First-principles data

Stillinger-Weber (force field) run on CdZn₂S₃ (space group P3m1), uniaxial [112̄0] strain of +3% finished: energy difference ΔE with respect to the unstrained lattice = 6.360 meV per atom, σ_uniaxial (tensile > 0) = 3.207 GPa
MACE-MPA-0 (machine-learned potential) run on ReMoO6 (space group P4/mmm), +2% uniaxial strain along [100], other dimensions held finished: energy difference ΔE with respect to the unstrained lattice = 8.590 meV per atom, σ_uniaxial (tensile > 0) = 9.542 GPa
DFT-LDA run on Pt3PdSi4 (space group Pm), +2.25% biaxial strain in the (010) plane (remark: doubtful) finished: energy difference ΔE with respect to the unstrained lattice = 9.532 meV per atom
MACE-MPA-0 (machine-learned potential) run on NaBa4Bi3O (space group I4/mcm), +3% uniaxial strain along [001] finished: energy difference ΔE with respect to the unstrained lattice = 3.851 meV per atom, σ_uniaxial (tensile > 0) = 1.168 GPa
GGA-PBEsol run on rock-salt lutetium monosulfide, (110) biaxial strain, ε = -2% finished: energy difference ΔE with respect to the unstrained lattice = 9.316 meV per atom, average in-plane stress (σxx + σyy)/2 (tensile > 0) = -4.242 GPa
GGA-PBE run on K₂ClBr (space group R3̄m), +1.6% (0001) biaxial strain, out-of-plane dimension fixed finished: energy difference ΔE with respect to the unstrained lattice = 1.650 meV per atom, average in-plane stress (σxx + σyy)/2 (tensile > 0) = 0.500 GPa
PET-MAD-S 1.6 (machine-learned potential) run on MgCu2-type ZrW₂, +2.25% (001) biaxial strain, out-of-plane dimension fixed finished: energy difference ΔE with respect to the unstrained lattice = 22.84 meV per atom, average in-plane stress (σxx + σyy)/2 (tensile > 0) = 8.587 GPa
SevenNet-0 (machine-learned potential) run on In₂SeS, 2D sheet, in-plane strain: -2%, biaxial finished: energy difference ΔE with respect to the unstrained lattice = 6.506 meV per atom, average in-plane stress σ2D (+ tensile, − compressive) = -1.600 N/m
GGA-PBEsol run on orthorhombic Ca2Si (space group Pnma), -2% uniaxial strain along [010] finished: energy difference ΔE with respect to the unstrained lattice = 1.943 meV per atom, σ_uniaxial (tensile > 0) = -1.137 GPa
r²SCAN run on TiNbRu₄IrAl₃ (space group Amm2), (100) biaxial strain, ε = -1.5% finished: energy difference ΔE with respect to the unstrained lattice = 8.936 meV per atom, average in-plane stress (σxx + σyy)/2 (tensile > 0) = -6.407 GPa
DFT-LDA run on cubic BaTiO3 (space group Pm-3m), -1% uniaxial strain along [001] finished: energy difference ΔE with respect to the unstrained lattice = 1.193 meV per atom, σ_uniaxial (tensile > 0) = -2.966 GPa
GFN1-xTB (tight binding) run on tungsten disulfide, 2D sheet, uniaxial strain of +2% in the sheet plane, transverse to the shortest primitive vector, no Poisson relaxation finished: energy difference ΔE with respect to the unstrained lattice = 4.132 meV per atom, in-plane uniaxial stress (+ tensile, − compressive) = 2.171 N/m
PBE+D3(BJ) run on InGa₃Te₄ (space group P3m1), (0001) biaxial strain, ε = -1% finished: energy difference ΔE with respect to the unstrained lattice = 1.663 meV per atom, average in-plane stress (σxx + σyy)/2 (tensile > 0) = -0.825 GPa
GFN1-xTB (tight binding) run on Al₂PAs (space group R3̄m), (0001) biaxial strain, ε = +1% finished: energy difference ΔE with respect to the unstrained lattice = 1.426 meV per atom, average in-plane stress (σxx + σyy)/2 (tensile > 0) = 1.306 GPa
EAM (force field) run on TaMo (space group Cmmm), strained +3.6% in shear between [100] and [010] finished: energy difference ΔE with respect to the unstrained lattice = 7.102 meV per atom, shear stress component = 3.808 GPa
GFN1-xTB (tight binding) run on Pb5Se3Te2 (space group C2/m), +1% biaxial strain in the (001) plane, other dimensions held finished: energy difference ΔE with respect to the unstrained lattice = 4.259 meV per atom, average in-plane stress (σxx + σyy)/2 (tensile > 0) = 2.407 GPa
GGA-PBEsol run on Sr₃GaNbO₇ (space group I4mm), (001) biaxial strain, ε = +2% finished: energy difference ΔE with respect to the unstrained lattice = 7.923 meV per atom, average in-plane stress (σxx + σyy)/2 (tensile > 0) = 4.800 GPa
GGA-PBE run on Si2N2O (space group Cmc21), -1.2% uniaxial strain along [010] finished: energy difference ΔE with respect to the unstrained lattice = 1.256 meV per atom, σ_uniaxial (tensile > 0) = -2.567 GPa
GGA-PBEsol run on GaAl5Sb6 (space group Pm), +2.25% shear strain between [010] and [100] finished: energy difference ΔE with respect to the unstrained lattice = 1.457 meV per atom, shear stress component = 0.709 GPa
Stillinger-Weber (force field) run on Zn₂STe (space group R3m), (0001) biaxial strain, ε = +0.8% finished: energy difference ΔE with respect to the unstrained lattice = 1.939 meV per atom, average in-plane stress (σxx + σyy)/2 (tensile > 0) = 1.553 GPa
SevenNet-0 (machine-learned potential) run on Sn₂CGe (space group R3m), -1.5% (101̄0) biaxial strain, out-of-plane dimension fixed finished: energy difference ΔE with respect to the unstrained lattice = 4.915 meV per atom, average in-plane stress (σxx + σyy)/2 (tensile > 0) = -2.551 GPa
PET-OMat-S (machine-learned potential) run on lithium fluoride (space group Fm3̄m), uniaxial [001] strain of +0.8% finished: energy difference ΔE with respect to the unstrained lattice = 0.128 meV per atom, σ_uniaxial (tensile > 0) = 0.611 GPa
r²SCAN run on copper(I) sulfide (space group P4₃2₁2), uniaxial [110] strain of -1% finished: energy difference ΔE with respect to the unstrained lattice = 0.328 meV per atom, σ_uniaxial (tensile > 0) = -0.719 GPa
SevenNet-0 (machine-learned potential) run on CdZn₃Se₂Te₂ (space group Pm), (001) biaxial strain, ε = +1.2% finished: energy difference ΔE with respect to the unstrained lattice = 1.733 meV per atom, average in-plane stress (σxx + σyy)/2 (tensile > 0) = 0.828 GPa